DFT results

Mn2VO6 (P42/mnm)
functional: r2SCAN+U
principal EFG component Vzz at the Mn site: 1.90 ×10²¹ V/m²
ηQ(Mn): 0.13
modulus of the manganese nuclear quadrupole coupling e²Qq/h: 15.2 MHz
Mn NQR frequency ν_NQR (highest line): 4.53 MHz
principal EFG component Vzz at the V site: 8.67 ×10²¹ V/m²
ηQ(V): 0.49